At the rev-vdW-DF2 level, the reaction Mo(CH3C(CH2)(CH3)N)((CH3)3CN)(N(CH3)2)2* → Mo((CH3)3CN)(N(CH3)2)2* + CH3C(CH2)(CH3)N* on Mo/Si-terminated tetragonal MoSi2(110) (remark: this method puts whole depositions too far uphill) shows a reaction energy with each species adsorbed separately of -1.33 eV.